Simulation summary

We ran PBEsol on HSE06 geometries on the Li-P pair (Li_Ga–P_N) in wurtzite GaN (charge -1, spin 1/2, about C3v symmetry, nucleus: Ga with 4 N at 1.94 to 1.95 Å, 4.72 Å from the atom with the most spin, mean of 6 alike) (remark: the isotropic part lacks core polarization) and found that its ⁶⁹Ga isotropic hyperfine coupling is -3.42 MHz and its b(⁶⁹Ga) (axial hf term, A∥ = a + 2b) is 0.73 MHz.